First-principles data

| compound | symmetry | system | functional | remark | result |
|---|---|---|---|---|---|
| SrPbTi2O6 | Pmm2 | biaxially strained by +2.4% in the (100) plane, cell otherwise fixed | PBEsol | - | strain energy 10.16 meV/atom; direction-averaged in-plane stress σip (positive for tension) 5.473 GPa |
| MgZn3O4 | P3m1 | +0.5% isotropic strain within the (0001) plane | PET-OMat-S (machine-learned potential) | - | strain energy 0.375 meV/atom; direction-averaged in-plane stress σip (positive for tension) 1.012 GPa |
| TiS3 | P21/m | +0.75% biaxial strain in the (001) plane | PET-MAD-S 1.6+D3(BJ) (machine-learned potential) | - | strain energy 0.919 meV/atom; direction-averaged in-plane stress σip (positive for tension) 1.053 GPa |
| Pt3SeS5 | - | freestanding sheet, in-plane εxx = εyy = +0.75% | rSCAN | - | strain energy 1.385 meV/atom; mean in-plane stress (σxx + σyy)/2 (negative in compression) 0.873 N/m |
| Ba2SrTi3O9 | Pm | +0.8% isotropic strain within the (001) plane | rigid-ion Morse (force field) | doubtful | strain energy 1.108 meV/atom; direction-averaged in-plane stress σip (positive for tension) 1.723 GPa |
| PbHfNP | - | freestanding sheet, in-plane εxx = εyy = +1.5% | MACE-MPA-0 (machine-learned potential) | - | strain energy 4.305 meV/atom; mean in-plane stress (σxx + σyy)/2 (negative in compression) 1.741 N/m |
| LiBiHf2O6 | C2/m | +1.6% biaxial strain in the (001) plane | MACE-MPA-0+D3(BJ) (machine-learned potential) | - | strain energy 2.455 meV/atom; direction-averaged in-plane stress σip (positive for tension) 1.382 GPa |
| Y6NiI10 | P-1 | ε = +1.5% along [001], all other strain components zero | PET-OMat-S (machine-learned potential) | - | strain energy 0.833 meV/atom; uniaxial stress (tension positive) 0.427 GPa |
| AuAg3 | Cmmm | +2.4% [010]/[100] shear strain | EAM (force field) | - | strain energy 1.520 meV/atom; shear stress τ 1.207 GPa |
| Rb2CsScF6 | I4/m | +1.2% isotropic strain within the (110) plane | PET-MAD-S 1.6+D3(BJ) (machine-learned potential) | - | strain energy 1.200 meV/atom; direction-averaged in-plane stress σip (positive for tension) 0.812 GPa |
| MgZnO2 | P3m1 | biaxially strained by +3% in the (0001) plane, cell otherwise fixed | rigid-ion Morse (force field) | - | strain energy 19.39 meV/atom; direction-averaged in-plane stress σip (positive for tension) 8.130 GPa |
| silica | P6222 | +0.5% [1-100] uniaxial strain | AM05 | - | strain energy 0.172 meV/atom; uniaxial stress (tension positive) 0.660 GPa |
| FeCoB2 | P21/m | +0.8% isotropic strain within the (001) plane | PET-OMat-S (machine-learned potential) | - | strain energy 1.450 meV/atom; direction-averaged in-plane stress σip (positive for tension) 3.692 GPa |
| Ge3N2P2 | Pm | -1% isotropic strain within the (001) plane | PBE | doubtful | strain energy 2.024 meV/atom |
| cesium hexaiodostannate | Fm-3m | -2% [001] uniaxial strain | PET-OMAD-S+D3(BJ) (machine-learned potential) | - | strain energy 0.715 meV/atom; uniaxial stress (tension positive) -0.296 GPa |
| Ba2ZrTiO6 | P4/mmm | ε = +1.5% along [110], all other strain components zero | rigid-ion Morse (force field) | - | strain energy 2.828 meV/atom; uniaxial stress (tension positive) 4.291 GPa |